DFT results

Crystal	Space group	Case	Theory	Remark	Result	observed
trigonal InGa5S6	P3m1, trigonal	cadmium substitutional on indium, substituted fraction x = 1/4	r2SCAN+D3(BJ)-ATM	-	theoretical widest band gap in the vicinity of the Fermi level 1.557 eV; theoretical ε(lowest unoccupied) − ε(highest occupied) 0.000 eV	-
tetragonal Na5CuO2S	P4/mmm, tetragonal	manganese substitutional on copper, substituted fraction x = 1/4	PBEsol	-	theoretical widest band gap in the vicinity of the Fermi level 1.046 eV; theoretical ε(lowest unoccupied) − ε(highest occupied) 1.046 eV	-
cubic barium zirconate	-	-	evGW@r2SCAN	-	theoretical widest band gap in the vicinity of the Fermi level 5.345 eV; theoretical ε(lowest unoccupied) − ε(highest occupied) 5.345 eV	band gap = 5.3 eV (cubic perovskite)
Sn2PtS6	-	neutral sulfur vacancy defect (next to 1 Pt and 2 Sn) in a sheet, 27-atom simulation cell	HSE12	-	theoretical widest band gap in the vicinity of the Fermi level 2.065 eV; theoretical ε(lowest unoccupied) − ε(highest occupied) 2.065 eV	-
wolframite indium niobate	-	silver substitutional on niobium, substituted fraction x = 1/4	DD-r2SCANH	doubtful	theoretical widest band gap in the vicinity of the Fermi level 2.634 eV	-
Cd4Zn4SSe7	P3m1	neutral F interstitial, 48-atom cell	mBEEF	-	theoretical widest band gap in the vicinity of the Fermi level 1.351 eV; theoretical ε(lowest unoccupied) − ε(highest occupied) 0.000 eV	-
ZnIr2Te4	I41/amd	Ga substituting for Zn, 1 in 4	OFR2	-	theoretical widest band gap in the vicinity of the Fermi level 0.230 eV; theoretical ε(lowest unoccupied) − ε(highest occupied) 0.000 eV	-
GaAlSeS	P-3m1	-	HSE06+D3(BJ)	-	theoretical widest band gap in the vicinity of the Fermi level 1.924 eV; theoretical ε(lowest unoccupied) − ε(highest occupied) 1.924 eV	-
tetragonal Cd2SnSe4	I-42m, tetragonal	gold substitutional on cadmium, substituted fraction x = 1/10	RS-DDH	doubtful	theoretical widest band gap in the vicinity of the Fermi level 0.922 eV	-
rhombohedral Pb6SnS7	R-3, rhombohedral	selenium substitutional on sulfur (next to 5 Pb and 1 Sn), x_Se = 14.3%	HSE06	doubtful: the cells may differ in a second way, such as a distortion that only some of them made, so their differences needn't come from the stated change	theoretical widest band gap in the vicinity of the Fermi level 0.744 eV; theoretical ε(lowest unoccupied) − ε(highest occupied) 0.744 eV	-
monoclinic C2NH8Br	P21/m, monoclinic	-	AM05	-	theoretical widest band gap in the vicinity of the Fermi level 4.986 eV; theoretical ε(lowest unoccupied) − ε(highest occupied) 4.986 eV	-
monoclinic SnSTe	C2, monoclinic	neutral tellurium vacancy defect, 36-atom simulation cell	HSE06	-	theoretical widest band gap in the vicinity of the Fermi level 1.724 eV; theoretical ε(lowest unoccupied) − ε(highest occupied) 1.724 eV	-
tetragonal LiZn2GaO4	I-42m, tetragonal	-	HSE06	-	theoretical widest band gap in the vicinity of the Fermi level 3.604 eV; theoretical ε(lowest unoccupied) − ε(highest occupied) 3.604 eV	-
monoclinic WAlO4	C2/m, monoclinic	phosphorus substitutional on oxygen (site 1 of 3), x_P = 4.17%	DD-RSH-CAM	doubtful: the result may owe much to the strain of another method's geometry	theoretical widest band gap in the vicinity of the Fermi level 1.560 eV; theoretical ε(lowest unoccupied) − ε(highest occupied) 1.560 eV	-
trigonal Ba3Ga3Si2NbO14	P321, trigonal	hydrogen substitutional on oxygen (site 1 of 3), x_H = 7.14%	PBEsol	doubtful: the cells may be in different spin or electronic states, so their differences needn't come from the stated change	theoretical widest band gap in the vicinity of the Fermi level 3.588 eV	-
orthorhombic RbBeCl3	Cmc21, orthorhombic	neutral fluorine at an interstitial site, 30-atom simulation cell	HSE06	-	theoretical widest band gap in the vicinity of the Fermi level 4.609 eV; theoretical ε(lowest unoccupied) − ε(highest occupied) 2.215 eV; total spin magnetic moment of the cell 1 Bohr magnetons; largest local magnetic moment (spin contribution) 0.408 Bohr magnetons	-